Simulation summary

formula, symmetry, method, mean atomic volume [A^3/atom]
Fe2CoGe, C2/m, DFT-HSE06, 12.8
monoclinic Li₂TeI₄Br₂, C2, r²SCAN+D3(BJ), 33.1
tetragonal ordered Sn₀.₂Si₀.₈C, I4̄, DFT-r2SCAN, 11.3
cubic Mn₄Rh₄BiSb₃, P4̄3m, PET-OMat-S (machine-learned potential), 19.4
Hg2SnGeP4, I-4, mBEEF, 23.8
TaVSn, Imma, r²SCAN+D3(BJ), 17.2
CaSc2Ru, P4/mmm, DFT-HSE06, 24.1
monoclinic CaCdZnO₃, P2₁/m, DFT-PBEsol, 11.9
monoclinic HgIn₂Se₂Te₂, C2, PET-OMat-S (machine-learned potential), 34.1
trigonal WReS₃Te, P3m1, HSE06+D3(BJ), 17.8
SrCdO2, P4/mmm, DFT-HSE06, 15.0
cubic CuInGe, F4̄3m, DFT-r2SCAN, 19.9